Simulation summary

amorphous HfO₂ with 6.7×10¹⁴ OH/cm², reaction O-H* + Mo(NMe2)4 → O-Mo(NMe2)3* + HNMe2 (Mo(NMe2)4 = tetrakis(dimethylamido)molybdenum), 1.19 nm² supercell, gas pressure 10 Pa
functional: transition-state theory on rev-vdW-DF2//r2SCAN+rVV10
remark: this method missed its lab check on sticking probabilities; a spin crossing wasn't calculated; a structure isn't fully relaxed; its electronic state is in doubt; one patch of a glass that a learned potential made; the path was followed in a higher electronic state
log10 of the net rate per site in s⁻¹ at 150 °C, for this reaction in the absence of competing ones: 3.2
log10 of the net rate per site in s⁻¹ at 250 °C, for this reaction in the absence of competing ones: 1.4
log10 of the net rate per site in s⁻¹ at 350 °C, for this reaction in the absence of competing ones: 0.2
log10 of the net rate per site in s⁻¹ at 450 °C, for this reaction in the absence of competing ones: -0.7